Computed values

formula & symmetry & system & theory & remark & result \\
\hline
NaAgHgGeSSe3 & P1 & - & PBEsol & without LO-TO splitting & highest zone-center phonon frequency 357 cm-1 \\
tetragonal NbRuCu2 & P4/mmm, #123 & in the NbRuIr2 lattice & r2SCAN & - & resistivity times mean free path, ρλ (in the basal plane) 9.072 10⁻¹⁶ Ω m²; resistivity times mean free path, ρλ (along c) 20.38 10⁻¹⁶ Ω m² \\
BaMg2As2O8 & R-3 & - & PBEsol & - & hole mass (harmonic mean over directions) 1.832 m_e; shear modulus (Hill average) 43.76 GPa; Young's modulus (Hill average) 106.1 GPa; elastic constant C11 179.6 GPa; elastic constant C12 60.47 GPa \\
cubic LiYPdSn & F-43m, #216 & - & QSGW & - & theoretical band gap 0.56 eV \\
tetragonal CaPtSiGe2 & I4mm, #107 & +2.4% isotropic strain within the (110) plane & r2SCAN & - & lattice constant a 4.376 Å; lattice constant c 10.15 Å; density 6.987 g/cm³; mean distance to the nearest neighbour 2.584 Å; shortest distance from Pt to its first shell of neighbours 2.346 Å; longest distance from Pt to its first shell of neighbours 2.526 Å \\
tetragonal Ag2LaPtGa & I4mm, #107 & - & PET-MAD-S 1.6 (machine-learned potential) & without LO-TO splitting & highest zone-center phonon frequency 234 cm-1 \\
cubic Mg2Sc6O & Fm-3m, #225 & - & LDA & - & density of states within about 0.2 eV of the Fermi level 1.058 states/eV per atom \\
cubic MgHfIrGa & F-43m, #216 & - & r2SCAN & - & lowest optical phonon at the zone centre (negative if imaginary) 96.21 cm⁻¹ \\